Computed values

formula & theory & remark & result \\
\hline
the reaction Ru(cyclo[C(CH(CH3)2)CHCHC(CH2)CHCH])* → Ru* + cyclo[C(CH(CH3)2)CHCHC(CH2)CHCH]* on Ru(0001) & harmonic transition-state theory on RPBE//rev-vdW-DF2 & an adsorbate's ring lies on the surface, and has nearly left its metal & log₁₀ of the forward rate constant k$_f$ (s⁻¹) at 200 °C 9.0; log₁₀ of the forward rate constant k$_f$ (s⁻¹) at 300 °C 9.7; log₁₀ of the forward rate constant k$_f$ (s⁻¹) at 400 °C 10.1 \\
MoO$_2$I$_2$* + Si* -> MoO$_2$I* + SiI* on Mo (111) & harmonic transition-state theory on optB88-vdW//rev-vdW-DF2 & the same calculation in rev-vdW-DF2 missed its lab check on barriers; a bond is so stretched that an adsorbate may be little more than its pieces; no saddle, and the path may rise further; a reactant or product has no intact minimum & log10 of the forward rate constant in s⁻¹ at 200 °C, per site at unit coverages -1.3; log10 of the forward rate constant in s⁻¹ at 300 °C, per site at unit coverages 1.0; log10 of the forward rate constant in s⁻¹ at 400 °C, per site at unit coverages 2.7 \\